First-principles data

Task: estimate the PBE result for the (100) facet of In6Al intermetallic (C2/m) (11.7 Å thin film).
Answer: mean nearest-neighbour distance 3.132 Å, film thickness t from the outermost nuclear positions 9.753 Å and shortest interatomic distance 3.012 Å

Task: estimate the PBEsol result for the (11-20) facet of aluminum gallium arsenide (AlGaAs2) (P3m1) (16.0 Å thin film).
Answer: mean nearest-neighbour distance 2.445 Å, film thickness t from the outermost nuclear positions 14.47 Å and shortest interatomic distance 2.408 Å

Q: What does PBE+D3(BJ) give for a freestanding sheet of TiSSe (P3m1) (2 monolayers)?
A: The mean nearest-neighbour distance is 2.452 Å, the thickness excluding van der Waals radii is 8.781 Å and the mean interlayer distance is 5.785 Å.

Task: estimate the PBE result for the (001) facet of tantalum niobium carbide (Ta2NbC3) (Immm) (9.5 Å thin film).
Answer: mean nearest-neighbour distance 2.173 Å, film thickness t from the outermost nuclear positions 7.956 Å and shortest interatomic distance 2.099 Å

Q: What does PBE+D3(BJ) give for a freestanding sheet of zinc gallium sulfide (ZnGa2S4) (R-3m) (1-layer slab)?
A: The mean nearest-neighbour distance is 2.284 Å, the thickness excluding van der Waals radii is 9.021 Å and the a is 3.670 Å.

Task: estimate the PBE result for the (11-20) surface of AlBN2 (R3m) (8.6 Å film).
Answer: mean nearest-neighbour distance 1.598 Å, film thickness t from the outermost nuclear positions 7.469 Å and shortest interatomic distance 1.464 Å

Q: What does PBE give for the (010) facet of Pt2GeSi (Pmc21) (12.2 Å thin film)?
A: The mean nearest-neighbour distance is 2.420 Å, the film thickness t from the outermost nuclear positions is 10.69 Å and the shortest interatomic distance is 2.341 Å.

Task: estimate the PBE result for the (110) facet of B20 PtAl (10.4 Å thin film).
Answer: mean nearest-neighbour distance 2.553 Å, film thickness t from the outermost nuclear positions 9.605 Å and shortest interatomic distance 2.520 Å

Task: estimate the PBEsol result for the (110) facet of tetragonal GdC2 (13.0 Å thin film) (remark: not the ground state).
Answer: mean nearest-neighbour distance 1.688 Å, film thickness t from the outermost nuclear positions 10.49 Å and shortest interatomic distance 1.291 Å

Task: estimate the PBEsol result for the (010) facet of TaWMo intermetallic (Fmm2) (4.5 Å thin film).
Answer: mean nearest-neighbour distance 2.599 Å, film thickness t from the outermost nuclear positions 2.313 Å and shortest interatomic distance 2.526 Å

Task: estimate the PBEsol result for the (11-20) facet of CuGa2SiN4 (P-6m2) (8.0 Å thin film).
Answer: mean nearest-neighbour distance 1.830 Å, film thickness t from the outermost nuclear positions 6.720 Å and shortest interatomic distance 1.676 Å

Q: What does PBE give for the (11-20) surface of VTaC2 (R-3m) (9.2 Å film)?
A: The mean nearest-neighbour distance is 2.085 Å, the film thickness t from the outermost nuclear positions is 7.758 Å and the shortest interatomic distance is 1.955 Å.

Q: What does PBEsol give for the (100) facet of palladium sulfide (Pd4S) (P-421c) (10.2 Å thin film)?
A: The mean nearest-neighbour distance is 2.293 Å, the film thickness t from the outermost nuclear positions is 9.050 Å and the shortest interatomic distance is 2.240 Å.

Q: What does PBE give for the (11-20) facet of gallium aluminum phosphide (GaAlP2) (R3m) (5.8 Å thin film)?
A: The mean nearest-neighbour distance is 2.358 Å, the film thickness t from the outermost nuclear positions is 4.304 Å and the shortest interatomic distance is 2.339 Å.

Task: estimate the PBEsol result for the (11-20) facet of indium gallium antimonide (InGaSb2) (P3m1) (8.9 Å thin film).
Answer: mean nearest-neighbour distance 2.682 Å, film thickness t from the outermost nuclear positions 7.546 Å and shortest interatomic distance 2.616 Å

Task: estimate the PBEsol result for the (11-20) facet of strontium copper antimonide (SrCuSb) (P63/mmc) (4.5 Å thin film).
Answer: mean nearest-neighbour distance 2.668 Å, film thickness t from the outermost nuclear positions 2.519 Å and shortest interatomic distance 2.493 Å

Task: estimate the r2SCAN result for the (11-20) facet of zirconium tantalum carbide (ZrTa2C3) (P-3m1) (9.6 Å thin film).
Answer: mean nearest-neighbour distance 2.172 Å, film thickness t from the outermost nuclear positions 8.016 Å and shortest interatomic distance 2.078 Å

Q: What does PBE give for the (100) facet of strontium silver silicide (SrAg2Si2) (I4/mmm) (8.8 Å thin film)?
A: The mean nearest-neighbour distance is 2.623 Å, the film thickness t from the outermost nuclear positions is 6.748 Å and the shortest interatomic distance is 2.302 Å.

Task: estimate the PBE result for the (100) facet of gallium antimonide (GaSb) (I-4m2) (16.6 Å thin film).
Answer: mean nearest-neighbour distance 2.851 Å, film thickness t from the outermost nuclear positions 14.32 Å and shortest interatomic distance 2.829 Å

Task: estimate the PBEsol result for a (111)-oriented film of NiAg3 intermetallic (~9 Å thick, outermost Ag replaced by Cu).
Answer: mean nearest-neighbour distance 2.549 Å, thickness excluding van der Waals radii 6.349 Å and separation between a replacement atom and the closest atom in the rest of the thin film 2.492 Å

Task: estimate the PBEsol result for the (010) surface of CoCuGeSi (Pmc21) (17.2 Å film).
Answer: mean nearest-neighbour distance 2.307 Å, film thickness t from the outermost nuclear positions 15.86 Å and shortest interatomic distance 2.235 Å

Q: What does PBE give for the (001) facet of Al4SiO8 (C2/m) (7.4 Å thin film)?
A: The mean nearest-neighbour distance is 1.788 Å, the film thickness t from the outermost nuclear positions is 6.692 Å and the shortest interatomic distance is 1.737 Å.

Task: estimate the PBEsol result for the (11-20) facet of In3PAsSb (P3m1) (8.7 Å thin film).
Answer: mean nearest-neighbour distance 2.608 Å, film thickness t from the outermost nuclear positions 7.691 Å and shortest interatomic distance 2.521 Å

Task: estimate the r2SCAN result for the (100) facet of thorium copper silicide (ThCu2Si2) (P4/nmm) (8.2 Å thin film).
Answer: mean nearest-neighbour distance 2.500 Å, film thickness t from the outermost nuclear positions 6.381 Å and shortest interatomic distance 2.340 Å

Task: estimate the PBEsol result for the (010) surface of GaAlN2 (Cm) (6.3 Å film).
Answer: mean nearest-neighbour distance 1.842 Å, film thickness t from the outermost nuclear positions 4.796 Å and shortest interatomic distance 1.789 Å

Task: estimate the PBE result for a (110)-oriented film of cadmium sulfide (CdS) (~15 Å thick, outermost S replaced by Se).
Answer: mean nearest-neighbour distance 2.545 Å, thickness excluding van der Waals radii 13.22 Å and separation between a replacement atom and the closest atom in the rest of the thin film 2.584 Å

Q: What does r2SCAN+D3(BJ) give for a sheet of InGaSe2 (R3m) (4 layers)?
A: The mean nearest-neighbour distance is 2.555 Å, the thickness excluding van der Waals radii is 29.85 Å and the mean interlayer distance is 8.262 Å.

Task: estimate the PBEsol result for the (110) facet of tantalum arsenide (TaAs2) (C2/m) (9.3 Å thin film).
Answer: mean nearest-neighbour distance 2.592 Å, film thickness t from the outermost nuclear positions 8.532 Å and shortest interatomic distance 2.433 Å

Task: estimate the PBE result for the (100) surface of β-GaAlO3 (C2/m) (17.7 Å film).
Answer: mean nearest-neighbour distance 1.863 Å, film thickness t from the outermost nuclear positions 15.85 Å and shortest interatomic distance 1.821 Å

Task: estimate the PBEsol result for the (11-20) surface of GaBP2 (P3m1) (7.0 Å film).
Answer: mean nearest-neighbour distance 2.028 Å, film thickness t from the outermost nuclear positions 6.033 Å and shortest interatomic distance 1.900 Å

Task: estimate the PBE result for the (110) facet of half-Heusler NiMnSb (8.4 Å thin film).
Answer: mean nearest-neighbour distance 2.495 Å, film thickness t from the outermost nuclear positions 6.496 Å and shortest interatomic distance 2.399 Å

Task: estimate the PBE result for the (110) surface of half-Heusler LuPtBi (F-43m) (9.4 Å film).
Answer: mean nearest-neighbour distance 2.801 Å, film thickness t from the outermost nuclear positions 7.542 Å and shortest interatomic distance 2.693 Å